At the r²SCAN50 level, Zn on the Nb site (Zn_Nb) in B-Nb2O5 (1 out of 8) shows a calculated gap between filled and empty levels of 5.224 eV, a net spin moment of the cell of 3 μB and a largest spin moment on one atom of 1.174 μB.
According to HSE06, Rh3ScC [Pm-3m] has a calculated gap between filled and empty levels of 0.075 eV.
According to HSE06, Er on the Nb site (Er_Nb) in Nb6Mg3O11 [P-3m1] (1 out of 12) has a calculated gap between filled and empty levels of 0.000 eV.
According to DD-r²SCANH, the neutral Pb vacancy (V_Pb) (site 1 of 2) in Pb2AlNaO6 [R3] (calculated in a cell of 40 atoms) has a calculated gap between filled and empty levels of 0.000 eV, a net spin moment of the cell of 4 μB and a largest spin moment on one atom of 0.678 μB.
At the HSE06 level, Sb substituting for Ge in Ag2CdGeTe4 [I-42m] (1 in 4) shows a calculated gap between filled and empty levels of 0.000 eV.
According to GFN1-xTB (tight binding), Mg on the Si site (Mg_Si) (site 3 of 7) in ordered Ge0.125Si0.875 [Cm] (3.57% Mg-doped) has a calculated gap between filled and empty levels of 0.000 eV.
According to rVV10, Mo substituting for S in beta-GaS [P63/mmc] (1 in 16) has a calculated gap between filled and empty levels of 0.000 eV.
According to PBEsol, Sc on the Y site (Sc_Y) (site 2 of 3) in Y5LaN6 [C2/m] (1 out of 20) has a calculated gap between filled and empty levels of 0.120 eV.
According to HSE06, C on the N site (C_N) (next to 4 In) in ordered In0.8Ga0.2N [I-4] (1 out of 15) has a calculated gap between filled and empty levels of 0.000 eV, a net spin moment of the cell of 1 μB and a largest spin moment on one atom of 0.249 μB.
According to WC, a neutral Al antisite on the In site (Al_In) (site 4 of 5) in AlIn5N6 [P3m1] (calculated in a cell of 36 atoms) has a calculated gap between filled and empty levels of 0.000 eV.
According to GW (G₀W₀@r²SCAN), Au on the Y site (Au_Y) in Y2C3N6 [P-1] (1 out of 6) has a calculated gap between filled and empty levels of 1.682 eV.
At the PBEsol level, P on the Se site (P_Se) in a sheet of TiSe2 (1 out of 24) shows a calculated gap between filled and empty levels of 0.000 eV.